Simulation summary

formula; symmetry; system; method; remark; result
MnP-type NiSi; -; -; r2SCAN; -; "λe-ph 0.229; mean free path le of conduction electrons at 300 K 14.32 nm"
AlWNb₆; Pm-3, #200; -; r2SCAN; -; "λe-ph 0.577; mean free path le of conduction electrons at 300 K 2.787 nm"
MoTa₂Ti; F-43m, #216; on the lattice of TiV2Mo; PBEsol; -; "λe-ph 0.922; mean free path le of conduction electrons at 300 K 3.736 nm"
In₆Zr; Fm-3m, #225; -; PBEsol; doubtful: two programs disagree under PBEsol; λe-ph 0.973
ordered Ti₀.₅Hf₀.₅B; Amm2, #38; -; r2SCAN; -; "λe-ph 0.345; mean free path le of conduction electrons at 300 K 6.303 nm"
Cu₄ZnRh; F-43m, #216; on the lattice of RhAuCu4; r2SCAN; -; "λe-ph 0.465; mean free path le of conduction electrons at 300 K 5.862 nm"
InIrLi₂; F-43m, #216; -; r2SCAN; -; "λe-ph 0.269; mean free path le of conduction electrons at 300 K 15.92 nm"
Sn₂Zr; Fddd, #70; -; PBEsol; -; "λe-ph 0.260; mean free path le of conduction electrons at 300 K 12.78 nm"